Compound	Space group	Theory	Remark	net spin moment [μB per atom]
spinel CoGa2O4	-	r2SCAN+U	-	0.0
high-temperature LaBO3	-	HSE06+D3	-	0.0
chalcostibite CuSbS2	Pnma	r2SCAN+rVV10	-	0.0
GaAlI4	Pnna	hybrid DFT (HSE06)	-	0.0
OsAl	Pm-3m	DFT (PBEsol)	-	0.0
Ba1 Ga1 K1	Cmcm	DFT (r2SCAN)	-	0.0
KPd6Se2	P4/mmm	DFT (r2SCAN)	-	0.0
K3 La1 O9 Te2	P63/mmc	DFT (r2SCAN)	-	0.0
YFe2Al10	Cmcm	DFT (r2SCAN)	-	0.0
Co2 Ge2 Sm1	I4/mmm	DFT (PBEsol)	4f moments left out	0.0
Ca2 Cu1 Ni2	Cmce	r2SCAN+rVV10	-	0.0
Au1 Ti1 W1	P4/nmm	DFT (r2SCAN)	-	0.0
Ge1 O1 Sr3	Pnma	hybrid DFT (HSE06)	-	0.0
La4PdCu3	Pmm2	DFT (r2SCAN)	the magnetic order is undecided	0.0
Cs1 Te5 Tl1	Cmcm	r2SCAN+rVV10	-	0.0
Al2 C1 N2 Ti5	R-3m	DFT (r2SCAN)	-	0.0
La3 Pt4	R-3	DFT (r2SCAN)	-	0.0
Ge2 Zn2 Zr1	Cmcm	r2SCAN+rVV10	-	0.0
Bi1 Pd2	I4/mmm	DFT (r2SCAN)	-	0.0
Ca1 Co2 P2	I4/mmm	DFT (r2SCAN)	the magnetic order is undecided	0.3
C1 I12 Zr6	R-3	DFT (r2SCAN)	-	0.0
Ca1 Ni1 Si3	I4mm	DFT (r2SCAN)	-	0.0
Zn3BeS4	R3m	r2SCANh	-	0.0
Pb2 Sn1 Sr1 Te4	P4/mmm	r2SCAN+rVV10	-	0.0